1. bare Si(100) in the p(2×2) buckled-dimer reconstruction, surface Si atom (bonded to 3 Si, and to N of the adsorbate; 0.3 Å below the adsorbate-free surface's top heavy atom; one of 2 alike) beside reacted Ta(NMe2)5 (split into C6H18N3Ta (on Si) and 2 × C2H6N (on Si)), adsorbate coverage of 0.85 per nm²: r²SCAN+rVV10 (remark: other products may be lower) minimum Si–Si bond length 2.35 Å, maximum bond distance r_max(Si–Si) 2.45 Å, Si–N bond length to the adsorbate 1.75 Å